{"compound": "GeSe", "system": "sheet", "method": "PBE", "CBM depth below vacuum [eV]": 3.39}
{"compound": "ordered W0.5Mo0.5Se2", "system": "two-dimensional crystal, biaxial strain ε_∥ = -0.8%", "method": "r²SCAN", "CBM depth below vacuum [eV]": 3.77}
{"compound": "Bi2SbAsSe3Te3", "system": "two-dimensional crystal", "method": "PBEsol", "remark": "doubtful", "CBM depth below vacuum [eV]": 4.79}
{"compound": "arsenic(III) iodide", "system": "two-dimensional crystal, biaxial strain ε_∥ = +1%", "method": "HSE06@PBE", "CBM depth below vacuum [eV]": 3.64}
{"compound": "PbSnS2", "system": "sheet, +0.75% biaxial strain in its plane", "method": "WC", "remark": "doubtful", "CBM depth below vacuum [eV]": 3.48}
{"compound": "Si3C5", "system": "two-dimensional crystal", "method": "PBEsol", "remark": "doubtful", "CBM depth below vacuum [eV]": 4.36}
{"compound": "platinum diselenide", "system": "two-dimensional crystal, uniaxial strain of +1% in the sheet plane, transverse to the shortest primitive vector", "method": "PBEsol+SOC", "CBM depth below vacuum [eV]": 4.36}
{"compound": "ordered Ge0.5Sn0.5I2", "system": "two-dimensional crystal", "method": "PBEsol+D3", "CBM depth below vacuum [eV]": 3.83}
{"compound": "ordered Sb2Se1.5Te1.5", "system": "two-dimensional crystal, biaxial strain ε_∥ = +3%", "method": "rSCAN", "CBM depth below vacuum [eV]": 5.25}
{"compound": "Tl4O3", "system": "sheet, -2% biaxial strain in its plane", "method": "PBEsol", "CBM depth below vacuum [eV]": 3.53}
{"compound": "PbSnI6", "system": "two-dimensional crystal, biaxial strain ε_∥ = +1.2%", "method": "HSE06+D3(BJ)", "CBM depth below vacuum [eV]": 5.08}
{"compound": "ordered Sb2S1.5Se0.5Te", "system": "two-dimensional crystal, uniaxial strain of -2.4% in the sheet plane, transverse to the shortest primitive vector", "method": "PBE+D3(BJ)", "remark": "doubtful", "CBM depth below vacuum [eV]": 4.36}
{"compound": "tungsten diselenide", "system": "two-dimensional crystal", "method": "PBEsol", "CBM depth below vacuum [eV]": 3.47}
{"compound": "W2TeSe3", "system": "sheet", "method": "HSE06", "remark": "doubtful", "CBM depth below vacuum [eV]": 3.65}
{"compound": "Sb2Ge3O9", "system": "two-dimensional crystal, uniaxial strain of +1.5% in the sheet plane, transverse to the shortest primitive vector", "method": "r²SCAN", "CBM depth below vacuum [eV]": 2.03}
{"compound": "ZnI2", "system": "sheet", "method": "vdW-DF-C09", "CBM depth below vacuum [eV]": 2.73}
{"compound": "molybdenum disulphide", "system": "two-dimensional crystal", "method": "PBE", "CBM depth below vacuum [eV]": 4.32}
{"compound": "WSSe", "system": "two-dimensional crystal, uniaxial strain of +1% in the sheet plane, transverse to the shortest primitive vector", "method": "PBE0@PBE", "CBM depth below vacuum [eV]": 3.09}
{"compound": "SbGaSe2Te", "system": "two-dimensional crystal, biaxial strain ε_∥ = +0.5%", "method": "r²SCAN", "remark": "doubtful", "CBM depth below vacuum [eV]": 4.28}
{"compound": "gallium(II) sulfide", "system": "two-dimensional crystal, -1.6% uniaxial strain along the shortest lattice vector", "method": "HSE06@PBE", "CBM depth below vacuum [eV]": 3.31}
{"compound": "In3Al2GaSe4Te2", "system": "sheet, +1.5% uniaxial strain along a shortest lattice vector", "method": "PBE0@PBE", "CBM depth below vacuum [eV]": 3.45}
{"compound": "ordered GaTe0.5Se0.25S0.25", "system": "two-dimensional crystal", "method": "PBE", "remark": "doubtful", "CBM depth below vacuum [eV]": 4.03}
{"compound": "PtPdS4", "system": "two-dimensional crystal, biaxial strain ε_∥ = +3%", "method": "rev-vdW-DF2", "CBM depth below vacuum [eV]": 5.19}
{"compound": "cadmium(II) iodide", "system": "two-dimensional crystal", "method": "HSE06", "CBM depth below vacuum [eV]": 3.43}
{"compound": "BiScSeTe2", "system": "two-dimensional crystal, +2.4% uniaxial strain along the shortest lattice vector", "method": "HSEsol", "CBM depth below vacuum [eV]": 4.57}
{"compound": "ordered Sn0.5Si0.5SSe", "system": "two-dimensional crystal, biaxial strain ε_∥ = +3%", "method": "r2SCAN+D3(BJ)", "remark": "doubtful", "CBM depth below vacuum [eV]": 5.98}
{"compound": "Bi6SSe4Te4", "system": "two-dimensional crystal", "method": "PBEsol0", "remark": "doubtful", "CBM depth below vacuum [eV]": 4.62}
{"compound": "NbMoS4", "system": "sheet", "method": "PBE", "CBM depth below vacuum [eV]": 5.83}
{"compound": "Cd2ZnCl6", "system": "sheet, +2.4% biaxial strain in its plane", "method": "LDA", "CBM depth below vacuum [eV]": 4.04}
{"compound": "InScSTe2", "system": "two-dimensional crystal, biaxial strain ε_∥ = -1%", "method": "PBEsol", "remark": "doubtful", "CBM depth below vacuum [eV]": 4.64}
{"compound": "Pb5SnO6", "system": "two-dimensional crystal", "method": "HSE06@PBE", "remark": "doubtful", "CBM depth below vacuum [eV]": 1.75}
{"compound": "CdZnCl4", "system": "sheet, +3.6% biaxial strain in its plane", "method": "PBEsol", "CBM depth below vacuum [eV]": 4.29}